DFT results

[transition-state theory on RPBE//r2SCAN+rVV10] β-Si3N4(0001) with 6.0 F and 6.0 NH per nm², etch step (*N)2(*NH)SiF + CH3F(g) → (*N)2SiF2 + *NH(CH3) (CH3F breaking the Si-N back bond (to *NH)), 1.50 nm² cell (remark: r2SCAN+rVV10 missed its lab check on barriers; a lower path may exist): log10 of the rate of crossing the barrier in s⁻¹ (from the gas at 1 Torr, per free site, 25 °C) = -68.2, log10 of the rate of crossing the barrier in s⁻¹ (from the gas at 1 Torr, per free site, 250 °C) = -38.4, log10 of the rate of crossing the barrier in s⁻¹ (from the gas at 1 Torr, per free site, 600 °C) = -22.3
[RPBE//rev-vdW-DF2] reaction Mo((CH3)3CN)* → Mo* + (CH3)3CN* on Mo(110) precovered with 10.7 O per nm², simulation cell of 1.12 nm² in the surface plane (remark: the layer has a lower arrangement that the search missed; the layer rearranges into a higher form than its reference, and a lower one may exist; no saddle, and the path may rise further): energy of the proposed path's top above the separately adsorbed products = 1.03 eV
[r2SCAN-D4//ωB97X-D3(BJ)] the gas-phase dissociation Ni(CO)2(NCMe) → Ni(CO)2 + MeCN, NCMe: acetonitrile (remark: not checked against measurements): bond dissociation energy at 0 K = 1.24 eV
[r2SCAN+rVV10] SiOCH, modeled as methylated amorphous SiO₂ with 2.8 Si-CH₃ and 1.4 OH per nm², H2 adsorbed on a full inhibitor layer of butyl(dimethylamino)dimethylsilane (bound by SiMe2(nBu)(NMe2) + H* → SiC6H15* + C2H7N; 0.7 per nm²), lateral cell area: 1.45 nm² (remark: one patch of a glass that a learned potential made; the slab may have a lower form): change in the cell's dipole moment on adsorption (positive if its positive end points outward) = 0.00 e Å, zero-point correction to the adsorption energy = 0.01 eV, harmonic entropy of adsorption (250 °C, 1 bar) = -31 J/(mol K)
[r2SCAN with a full core hole] amorphous InGaZnO₄, O atom (neighbours Ga at 1.83 Å (which has 4 O), Zn at 2.02 Å (5 O), In at 2.06 Å (5 O)), defect-free, melt-quenched sample 5, broadened by 1 eV, energy scale aligned to the experimental peak of ZnO (remark: such values missed their lab check; a learned potential made the glass): onset of the O K-edge absorption (where the cross-section reaches 0.25 Mb) = 531.61 eV, centroid of the O K-edge absorption (over 528 to 548 eV) = 538.41 eV, peak energy of the O K-edge absorption (1st of 3 peaks) = 533.4 eV, peak energy of the O K-edge absorption (2nd of 3 peaks) = 535.4 eV, peak energy of the O K-edge absorption (3rd of 3 peaks) = 538.1 eV
[r2SCAN] regular O atom near the a-HfO₂/a-In₃GaZn₂O₈ interface, 2.5 Å into the amorphous In3GaZn2O8 from interface 1, total charge +1, reaction: O-H → H on another O, sought towards the channel's middle (remark: one path at one site in one model; not checked against measurements): forward barrier = 0.29 eV, reverse barrier = 0.87 eV, reaction energy (final less initial state) = -0.59 eV
[r2SCAN+rVV10//rev-vdW-DF2] TaBr4 adsorbed on Al-terminated Al3Ta(110) (remark: the same calculation in rev-vdW-DF2 missed its lab check): adsorption energy (negative if bound) = -3.39 eV, formation energy (against Ta(s), HBr(g) and H2(g)) = -6.03 eV
[r2SCAN+rVV10] lone antimony atom on a free-standing one-layer 1H-MoS₂ membrane with a top-side S vacancy dimer, adsorption site on approach from below (remark: this method missed its lab check): height above the sheet's mid-plane = -3.97 Å
[ωB97M-V//ωB97X-D3(BJ)] EI fragmentation of gaseous Co(NH₂) to Co⁺ (Co(NH₂) + e⁻ → Co⁺ + NH₂ + 2e⁻) (remark: not checked against measurements; spin-contaminated): thermochemical threshold energy at 0 K = 10.24 eV
[harmonic transition-state theory on RPBE//rev-vdW-DF2] reaction Ru(tmm)(CO)* → Ru(CO)* + tmm* on Al-terminated RuAl(100), tmm: trimethylenemethane (remark: DFT didn't follow the whole path; an earlier saddle may be higher): log10 of the forward rate constant in s⁻¹ (200 °C) = 1.4, log10 of the forward rate constant in s⁻¹ (300 °C) = 3.2, log10 of the forward rate constant in s⁻¹ (400 °C) = 4.5, log10 of the backward rate constant in s⁻¹ (300 °C, per site at unit coverages) = 1.4
[r2SCAN] baddeleyite (zirconium oxide), hydrogen–lanthanum defect pair (Hᵢ–La_{Zr}), charge 0, C1 symmetry, atom: the defect's H, with 1 O and 2 Zr as neighbours (remark: the structure may be metastable in r2SCAN): single-atom (Einstein) wavenumber (stiffest axis, with all other atoms held) = 3294 cm-1, single-atom (Einstein) wavenumber (middle axis, with all other atoms held) = 1081 cm-1, single-atom (Einstein) wavenumber (softest axis, with all other atoms held) = 586 cm-1
[ωB97M-V/C-PCM//B3LYP-D4] wet-etch step in which aqueous OH⁻ breaks the Ge-O bond of the GeO₂ cluster model Ge(OH)₃-OGeH₃, 1 M etchant, 3 more waters treated explicitly, associative channel (remark: this method missed its lab check): Gibbs energy barrier at 25 °C (largest rise from the reactants or any minimum reached first) = 36.0 kJ/mol, log10 of the Eyring rate per bond in s⁻¹ (25 °C, 1 mol/L of etchant) = 6.5